Calculated properties

clean (0001) surface of cobalt, HfCl4 adsorbed on a full inhibitor layer of acetic acid (bound by AcOH → C2H3O2* + ½ H2; 6.8 per nm²), less one molecule per cell,, 1.47 nm² cell; transition-state theory on optB88-vdW//r2SCAN+rVV10 (remark: not checked against measurements; the inhibitors move aside, over an unknown barrier; with estimated vibrations); Arrhenius parameter Ea of molecular desorption at 250 °C 2.34 eV; lg(k_des/s⁻¹), molecular desorption, T = 150 °C -10.3; lg(k_des/s⁻¹), molecular desorption, T = 250 °C -5.0; lg(k_des/s⁻¹), molecular desorption, T = 350 °C -1.4
Pca2_1 HfO2:(La,Sc) with 6.25% La and 6.25% Sc on the cation sublattice and 3.12% charge-compensating V_O on the O sublattice, stress-free, one quasi-random Hf28La2Sc2O62 cell, single domain, axis 1 the long one and 3 along the polarization as counted from fluorite; r2SCAN+rVV10 (remark: not checked against measurements); e33 -1.49 C/m2; e31 -1.28 C/m2; e32 -1.62 C/m2; e15 -0.19 C/m2; e24 0.49 C/m2
a Ge dangling bond (backed by three Si) near the interface of SiO2 on relaxed Si0.75Ge0.25(001), 0.5 Å into the Si0.75Ge0.25 from interface 2, total charge 0, reaction: Ge• + H2 → Ge-H + H; HSE06 (remark: one path at one site in one model; this method missed its lab check); forward activation energy 1.41 eV
Li2IrIn [F-43m], averaged over orientations, single crystal with fully diffuse surfaces; PBEsol + a Boltzmann size-effect model (remark: not checked against measurements; its bulk resistivity comes from a calculation that missed its lab check); resistivity at 295 K for a film thickness of 5 nm 17.7 micro-ohm cm; resistivity at 295 K for a film thickness of 10 nm 12.8 micro-ohm cm; resistivity at 295 K for a film thickness of 20 nm 10.1 micro-ohm cm; resistivity at 295 K for a film thickness of 50 nm 8.39 micro-ohm cm
otherwise Cl-covered Ge(001)-2×1, reaction SiHCl3(g) → SiHCl2* + Cl* (dissociative adsorption) at the two atoms of one dimer (bare Ge and bare Ge), 2.56 nm² cell; transition-state theory on r2SCAN+rVV10 (remark: this method missed its lab check on barriers); log10 of the number of barrier crossings per second per free site from the gas at 1 Torr, 300 °C -0.1; log10 of the number of barrier crossings per second per free site from the gas at 1 Torr, 400 °C 0.0; log10 of the number of barrier crossings per second per free site from the gas at 1 Torr, 500 °C 0.2; log₁₀ of the first-order rate constant for reaction from the adsorbed state, in s⁻¹, at 300 °C 5.8; log₁₀ of the first-order rate constant for reaction from the adsorbed state, in s⁻¹, at 400 °C 6.7; log₁₀ of the first-order rate constant for reaction from the adsorbed state, in s⁻¹, at 500 °C 7.4
second intermediate in the aqueous cleavage of the V-O bond of VO(OH)2-OVO(OH)2 (a cluster model of V2O5) by F⁻, 3 further explicit waters, etchant at 1 mol/L, a path on which the metal first binds the new group; at this point: with the bond whole and a new group other than water on the metal; B3LYP-D4/C-PCM; distance between the central V and the leaving O 1.879 angstrom; interatomic distance between V and F in the new bond 1.790 angstrom; angle between the newly formed bond and the leaving-group bond 111 °
third transition state in the aqueous oxidation of the Ge-S bond of GeH2(OH)-SGeH3 (a cluster model of GeS2) by Br2, 3 further explicit waters, etchant at 1 mol/L, multistep oxidation; at this point: H transfer; B3LYP-D4/C-PCM; d(Ge–S) for the bond to the leaving group 4.371 angstrom; abs(ν_imag) 401 cm⁻¹
rock salt GaN with Y on 16.7% of the cation sites, stress-free, one quasi-random Ga40Y8N48 cell; r2SCAN+rVV10; Ga effective coordination number 4.5; mean Ga bond length 2.042 angstrom; Y effective coordination number 5.7; mean Y bond length 2.360 angstrom; N effective coordination number 4.3; mean N bond length 2.068 angstrom
w-AlN:Gd with Gd at 8.33% of cation sites, stress-free, one quasi-random Al44Gd4N48 cell; PBEsol (remark: the same calculation in r2SCAN+rVV10 missed its lab check); squared thickness-mode coupling factor k_t² 8.9 %
NiSi [No. 62], Au_i; PBEsol on r2SCAN geometries (remark: not checked against measurements; it pushes an atom of Ni off its site); impurity formation energy of Au with μ_Au = E_bulk(Au) 2.19 eV
C-for-O substitution near the interface of a-SiO2 capping a-InGaZnO4 (model 2), 2.0 Å into the amorphous InGaZnO4 from interface 1; HISS (remark: one site in one model; a metastable level in HSE06; the glass itself may hold the carrier; a nearby site is lower; a lower state of another sort isn't counted; includes a wider rearrangement of the stack; the same calculation in HSE06 missed its lab check); (+2/+1) charge transition level above the a-InGaZnO4 VBM 2.95 eV
the gas-phase dissociative ionization e⁻ + Al(NCO)3 → Al(NCO)2 + NCO⁺ + 2 e⁻; r2SCAN-D4//ωB97X-D3(BJ) (remark: not checked against measurements); thermochemical threshold at 0 K 16.84 eV